With HSE06 with r2SCAN's spin-orbit shift, we obtain for PbFI on WS2 a computed band gap of WS$_2$ of 2.044 eV and a computed band gap of PbFI of 2.774 eV.

With HSE06 with r2SCAN's spin-orbit shift, we obtain for a GaSe/W$_{0.5}$Mo$_{0.5}$Se$_2$ van der Waals heterostructure a computed band gap of W0.5Mo0.5Se2 of 1.759 eV and a computed band gap of GaSe of 2.983 eV.

With HSE06 with r2SCAN's spin-orbit shift, we obtain for a WSSe/PtSeTe van der Waals heterostructure a computed band gap of PtSeTe of 1.131 eV and a computed band gap of WSSe of 1.904 eV.

Calculations on a MoTe$_2$/SnSe van der Waals heterostructure with HSE06 with r2SCAN's spin-orbit shift yield a computed band gap of SnSe of 1.510 eV and a computed band gap of MoTe$_2$ of 1.367 eV.

With HSE06 with r2SCAN's spin-orbit shift, we obtain for a SnSe$_2$/Sb$_2$Te$_2$Se van der Waals heterostructure (remark: unreliable, as it has next to no gap) a computed band gap of Sb$_2$Te$_2$Se of 0.762 eV and a computed band gap of SnSe$_2$ of 1.452 eV.

With HSE06 with r2SCAN's spin-orbit shift, we obtain for a CdPSe$_3$/In2Se3-tet van der Waals heterostructure a computed band gap of In$_2$Se$_3$-tet of 1.504 eV and a computed band gap of CdPSe$_3$ of 2.368 eV.

Calculations on a W$_{0.5}$Mo$_{0.5}$S$_2$/PtSeS van der Waals heterostructure with HSE06 with r2SCAN's spin-orbit shift yield a computed band gap of PtSeS of 2.111 eV and a computed band gap of W0.5Mo0.5S2 of 2.051 eV.

Calculations on a GaSe/SnSe$_2$ van der Waals heterostructure with HSE06 with r2SCAN's spin-orbit shift yield a computed band gap of SnSe$_2$ of 1.452 eV and a computed band gap of GaSe of 2.983 eV.

With HSE06 with r2SCAN's spin-orbit shift, we obtain for a PtSTe/MoSe$_2$ van der Waals heterostructure a computed band gap of MoSe$_2$ of 1.795 eV and a computed band gap of PtSTe of 1.230 eV.

Calculations on GaGeTe on PtSeS with HSE06 with r2SCAN's spin-orbit shift yield a computed band gap of PtSeS of 2.111 eV and a computed band gap of GaGeTe of 1.585 eV.

Calculations on a WSi$_2$N$_4$/W$_{0.25}$Mo$_{0.75}$Te$_2$ van der Waals heterostructure with HSE06 with r2SCAN's spin-orbit shift yield a computed band gap of W0.25Mo0.75Te2 of 1.328 eV and a computed band gap of WSi$_2$N$_4$ of 2.730 eV.

Calculations on a phosphorene/PtO$_2$ van der Waals heterostructure with HSE06 with r2SCAN's spin-orbit shift yield a computed band gap of PtO$_2$ of 3.429 eV and a computed band gap of phosphorene of 1.554 eV.

With HSE06 with r2SCAN's spin-orbit shift, we obtain for ZrSeS on GeSe (remark: unreliable, as it has next to no gap) a computed band gap of GeSe of 1.819 eV and a computed band gap of ZrSeS of 1.376 eV.

With HSE06 with r2SCAN's spin-orbit shift, we obtain for a W$_{0.25}$Mo$_{0.75}$Te$_2$/MoSTe van der Waals heterostructure a computed band gap of MoSTe of 1.490 eV and a computed band gap of W0.25Mo0.75Te2 of 1.328 eV.

Calculations on a WS$_2$/MoSeS van der Waals heterostructure with HSE06 with r2SCAN's spin-orbit shift yield a computed band gap of MoSeS of 1.938 eV and a computed band gap of WS$_2$ of 2.044 eV.

With HSE06 with r2SCAN's spin-orbit shift, we obtain for a TeO$_2$/WS$_2$ van der Waals heterostructure a computed band gap of WS$_2$ of 2.044 eV and a computed band gap of TeO$_2$ of 3.665 eV.

With HSE06 with r2SCAN's spin-orbit shift, we obtain for a SnS$_2$/PtSSe van der Waals heterostructure a computed band gap of PtSSe of 2.111 eV and a computed band gap of SnS$_2$ of 2.457 eV.

With HSE06 with r2SCAN's spin-orbit shift, we obtain for a SnS/MoSSe van der Waals heterostructure a computed band gap of MoSSe of 1.938 eV and a computed band gap of SnS of 2.126 eV.

With HSE06 with r2SCAN's spin-orbit shift, we obtain for a PtSSe/PtTeS van der Waals heterostructure a computed band gap of PtTeS of 1.230 eV and a computed band gap of PtSSe of 2.111 eV.

Calculations on a MoSeS/WSeTe van der Waals heterostructure with HSE06 with r2SCAN's spin-orbit shift yield a computed band gap of WSeTe of 1.493 eV and a computed band gap of MoSeS of 1.938 eV.

Calculations on a WSSe/MoSe$_2$ van der Waals heterostructure with HSE06 with r2SCAN's spin-orbit shift yield a computed band gap of MoSe$_2$ of 1.795 eV and a computed band gap of WSSe of 1.904 eV.

With HSE06 with r2SCAN's spin-orbit shift, we obtain for a WSeTe/WSe$_2$ van der Waals heterostructure a computed band gap of WSe$_2$ of 1.720 eV and a computed band gap of WSeTe of 1.493 eV.

With HSE06 with r2SCAN's spin-orbit shift, we obtain for a SnS/BiI$_3$ van der Waals heterostructure a computed band gap of BiI$_3$ of 2.164 eV and a computed band gap of SnS of 2.126 eV.

Calculations on a HfSe$_2$/PtS$_2$ van der Waals heterostructure with HSE06 with r2SCAN's spin-orbit shift yield a computed band gap of PtS$_2$ of 2.621 eV and a computed band gap of HfSe$_2$ of 1.132 eV.